DFT results

MgCdTe2 (magnesium cadmium telluride) in P4/mmm, No. 123 / PBEsol / average volume per atom: 26.4 Å3/atom
SrMg2SnSi (strontium magnesium tin silicide) in I4mm, No. 107 / r2SCAN / average volume per atom: 25.3 Å3/atom